Computed values

Calculations on AlScY2O6 [No. 123] (at the lattice parameters of La2ScAlO6) with DFT-PBE (remark: doubtful) yield a hole conductivity effective mass (directional harmonic mean) of 1.114 m₀.
With PET-OMat-S (machine-learned potential), we obtain for MnCo2Fe [No. 12] an average volume per atom of 12 Å³/atom.
Calculations on NiCoSi4 [No. 166] (-1% equibiaxial strain in (0001)) with DFT-r2SCAN yield an out-of-plane strain ε_⊥ for the (0001) orientation of 0.569 %.
With MACE-MPA-0 (machine-learned potential), we obtain for SnNiMn5Ge [No. 38] a G_Hill of 52.59 GPa, a Hill Young's modulus E_H of 128.6 GPa, a Poisson's ratio (Hill) of 0.222, a polycrystalline P-wave velocity of 4.245 km s⁻¹, a polycrystalline shear wave velocity of 2.537 km s⁻¹ and a Debye temperature (elastic) of 352.5 K.